Simulation summary

Compound	System	Method	Remark	Result
amorphous In-Ga-Zn oxide (In:Ga:Zn = 3:2:1)	O atom (bonded to 3 In; 3.18 Å from the defect) at an O vacancy holding one H (charge -1; as H on metal; the missing O was bonded to 2 In and 2 Ga; nearest metals Ga at 1.6 Å, Ga at 1.7 Å, In at 2.5 Å, In at 2.9 Å and In at 3.5 Å)	r2SCAN	such values missed their lab check; a learned potential made the glass; metals trap two of the electrons, and in HSE06 such forms are almost never as stable as charge +1; includes a lasting rearrangement of the glass	¹⁷O QCC (C_Q) 5.13 MHz; asymmetry parameter of the nuclear quadrupole interaction 0.39
amorphous Ga-Zn mixed oxide with a molar Ga-to-Zn ratio of 1:1	O atom (bonded to 1 Ga and 2 Zn; 2.97 Å from the defect) at an O vacancy (charge 0; the missing O was bonded to 1 Ga and 3 Zn; nearest metals Zn at 1.6 Å, Zn at 1.6 Å, Zn at 1.9 Å, Ga at 2.2 Å and Ga at 3.2 Å)	r2SCAN	such values missed their lab check; a learned potential made the glass	¹⁷O QCC (C_Q) 4.32 MHz; asymmetry parameter of the nuclear quadrupole interaction 0.78
amorphous indium gallium zinc oxide with an atomic ratio of In:Ga:Zn = 1:3:2	O atom (bonded to 2 Ga and 2 Zn at 1.89 to 2.32 Å), quenched structure 6, no defects	LAK on r²SCAN geometries	such values missed their lab check; a learned potential made the glass	¹⁷O QCC (C_Q) 3.05 MHz
amorphous indium gallium zinc oxide with an atomic ratio of In:Ga:Zn = 1:3:6	O atom (bonded to 1 In and 3 Zn; to 1 In, 1 Ga and 2 Zn without the defect; 3.96 Å from the defect) at an O vacancy (charge +2; the missing O was bonded to 1 Ga and 2 Zn; nearest metals Zn at 2.3 Å, Zn at 2.4 Å, Zn at 2.9 Å, Ga at 3.0 Å and Ga at 3.1 Å)	r2SCAN	such values missed their lab check; a learned potential made the glass; includes a lasting rearrangement of the glass	¹⁷O QCC (C_Q) 1.02 MHz; asymmetry parameter of the nuclear quadrupole interaction 0.77